Calculated properties

the reaction CH3C(O)CHC(CH2)O* + O* → CH2C(O)CHC(CH2)O* + OH* on Ru(10-15) by rev-vdW-DF2 -> C-H bond length in the transition state (breaking bond) 1.49 angstrom, H···O distance in the TS geometry (bond making) 1.25 angstrom, imaginary frequency of the transition state (magnitude, rigid slab) 1636 1/cm, net adsorbate charge at the transition state from Bader analysis -1.73 e, ZPE correction to Ea,fwd -0.15 eV